When an O atom (bonded to 1 Ga and 3 Zn at 1.86 to 2.08 Å) in amorphous GaZnO_x (Ga/Zn = 1/1) (melt-quench model no. 6, without defects) is calculated with LAK on r2SCAN geometries (remark: such values missed their lab check; a learned potential made the glass), the C_Q (e²qQ/h) of ¹⁷O is -2.02 MHz.

When a C atom (in C6H15O3Ti; bonded to H, O and 2 C; one of 2 alike) of the adsorbed product of the step O-Ti(OiPr)3* + H2O → O-Ti(OH)(OiPr)2* + iPrOH (earlier: Ti(OiPr)4 binds at O-H and loses OiPr as iPrOH) on a-InGaZnO4 (6.9 OH/nm²) (coverage 0.86 × 10¹⁴ cm⁻²) is calculated with r2SCAN ΔSCF on r2SCAN+rVV10 geometries (remark: not checked against measurements; one small patch, and a learned potential made the glass; the surface is metastable, as it has a lower form; the product may have lower forms), the core-level C 1s binding-energy shift (relative to C bonded to H, O and 2 C in gaseous Ti(OiPr)4) is -0.36 eV, the initial-state part of the C 1s shift (relative to C bonded to H, O and 2 C in gaseous Ti(OiPr)4) is 0.39 eV and the final-state (screening) part of the C 1s shift (relative to C bonded to H, O and 2 C in gaseous Ti(OiPr)4) is -0.75 eV.

When a free-standing (001) slab of monoclinic (P21/c) Hf0.5Zr0.5O2 with 6 cation layers (Hf and Zr planes in alternation, 2×1 cell, bare slab, 1 Sr substituted for Hf and 1 O vacancy per 53 Å² cell, dopants at mid-thickness) is calculated with r2SCAN on r2SCAN+rVV10 geometries (remark: not checked against measurements), the solution energy E_sol referenced to NaCl-type SrO and monoclinic HfO2 is 1.165 eV per Sr.

We ran harmonic transition-state theory on rev-vdW-DF2 on the reaction CO2* → CO* + O* on Si-terminated Mo3Si(110) precovered with 3.0 CO per nm² (1.35 nm² cell) (remark: this method missed its lab check on clean surfaces' barriers) and found that its 200 °C forward rate constant, log10(k/s⁻¹) is 8.9, its 300 °C forward rate constant, log10(k/s⁻¹) is 9.8, its 400 °C forward rate constant, log10(k/s⁻¹) is 10.5 and its log10 of the reverse rate constant in s⁻¹ at 300 °C, per site at unit coverages is -0.9.

We ran r2SCAN on r2SCAN+rVV10 geometries on a polar o-phase (Pca21) HfO2 (011) film with 8 layers of metal ions and vacuum on both sides (P ∥ c, 3 × (O → NH) per face, 37 Å² cell) (remark: not checked against measurements; it may have no barrier to the lower form; sensitive to the arrangement of H; only metastable) and found that its vacuum level difference between the polar faces (positive minus negative) is -0.86 eV.

When a H–vacancy defect pair (H_i–v_C) in β-SiC (3C polytype, charge +3, nearly C3v symmetry) is calculated with RPBE at r2SCAN's lattice (remark: the H fills the vacancy), the length of the shortest H–Si bond at the defect center is 1.835 angstrom.

When a vacancy–Be defect pair (v_Ga–Be_Ga) in wurtzite GaN (charge -1, spin 3/2, about C1 symmetry, nucleus: Ga with 4 N at 1.93 to 1.96 Å, 1.93 Å from the atom with the most spin) is calculated with PBEsol on HSE06 geometries, the CQ(⁶⁹Ga) is -13.4 MHz and the integrated spin magnetization in the atom's Voronoi volume is -0.001 electrons.

When an O atom (bonded to 2 Ga and 1 Zn; 2.82 Å from the defect) at an O vacancy holding one H (charge +1; as H on metal; the missing O was bonded to 2 Ga and 1 Zn; nearest metals Zn at 1.9 Å, Ga at 2.0 Å, Ga at 2.5 Å, Ga at 3.1 Å and Ga at 3.2 Å) in amorphous GaZnO_x (Ga/Zn = 2/1) is calculated with r2SCAN (remark: such values missed their lab check; a learned potential made the glass), the C_Q (e²qQ/h) of ¹⁷O is 5.61 MHz and the asymmetry parameter of the nuclear quadrupole interaction is 0.38.

When Ge-site Hg (Hg_Ge) in rutile GeO2 (total magnetic moment 1 μB for q = +1 and 2 μB for q = 0) is calculated with r2SCAN (remark: one charge would lose its carrier to a band; the carrier changes its orbital on the way; such barriers missed their lab check, and real ones can be far lower), the Eb,n (classical, CC diagram, q = +1 before capture) is 0.79 eV and the Eb,p (classical, CC diagram, q = 0 before capture) is 0.20 eV.

We ran r2SCAN on Pca2_1 Hf0.5Zr0.5O2:Si with 3.12% Si on the cation sublattice and 3.12% uncompensated O vacancies on the O sublattice (zero stress, single Zr16Hf15SiO62 SQS, homogeneous polarization switching via the tetragonal phase) (remark: not checked against measurements) and found that its polarization reversal barrier is 36.1 meV per formula unit, its end-point energy difference of the switching path (final minus initial) at fixed dopant arrangement is 16.2 meV per formula unit and its Psp (half the switching charge along c) is 48.9 μC/cm².

When one N2 molecule in non-crystalline MgSiO3 is calculated with r2SCAN on r2SCAN+rVV10 geometries (remark: not checked against measurements; a learned potential made the glass; in some cells a lower path may be missing, or the top is approximate, as no saddle converged, or counted from a lower form of the glass, or one of the path's saddles is unconfirmed, so the barrier may be too low), the median permeation activation energy EP (5 cells, maximum along the most favorable pathway through the glass, measured from the free gas) is 3.30 eV and the median diffusion activation energy ED (5 cells, maximum along the most favourable pathway through the glass, measured from the most stable site) is 3.21 eV.

When S-substituted anatase TiO2(001) (7.0 O per nm² replaced by S, starting from the bare surface) (1.28 nm² supercell) is calculated with r2SCAN+rVV10 (remark: from a provisional projection; the starting surface has a lower form), the mean ICOHP for S-Ti pairs where the added S binds to 2 Ti is -4.52 eV and the mean ICOBI per S–Ti bond, added S with 2 Ti neighbours is 1.05.

When a vacancy–Y defect pair (v_O–Y_Al) in α-Al2O3 (M_tot = 0 μ_B at q = +2, M_tot = 1 μ_B at q = +1, metastable state at q = +1) is calculated with r2SCAN (remark: such values missed their lab check), the reorganization energy in charge state +2, from the optimized geometry of charge state +1 is 1.42 eV, the Huang–Rhys factor in charge state +2, starting from the geometry of charge state +1 is 22, the effective vibrational energy ħΩ of the charge +2 state along the +2/+1 configuration coordinate is 57 meV, the reorganization energy in charge state +1, from the optimized geometry of charge state +2 is 1.43 eV, the Huang–Rhys factor in charge state +1, starting from the geometry of charge state +2 is 21 and the effective vibrational energy ħΩ of the charge +1 state along the +2/+1 configuration coordinate is 58 meV.

When HCl-assisted H2O2 oxidation of the Si–H bond in Si(SiH3)2F-H in water (Si cluster model) (+3 explicit H2O, [preassociated etchant] = 1 M, stepwise oxidation) is calculated with LC-ωPBE-D3(BJ)/SMD//B3LYP-D4 (remark: this method missed its lab check), the effective activation Gibbs energy at 25 °C (maximum rise above the lowest preceding minimum, reactants included) is 132.6 kJ/mol and the log10(k_Eyring/s⁻¹) per bond at 25 °C with 1 mol/L pre-associated etchant is -10.4.

We ran r2SCAN+rVV10 on MoCl5 adsorbed on the clean Cu(100) surface (coverage 0.99 × 10¹⁴ cm⁻², molecular state) and found that its minimum Mo-Cu distance between adsorbate Mo and surface Cu is 2.74 angstrom, its minimum Cl-Cu distance between adsorbate Cl and surface Cu is 2.28 angstrom and its largest change in Mo-Cl bond length on adsorption is 0.301 angstrom.

We ran HSE06-D3(BJ)//r2SCAN+rVV10 on the reaction WF6 → WF5* + F* (dissociative adsorption) on monolayer MoS2, with one top S in 16 missing (1.40 nm² supercell) (remark: not checked against measurements) and found that its ΔE_ads before reaction (negative if bound) is -0.51 eV and its reaction energy ΔE, separated reactants → product is -0.19 eV.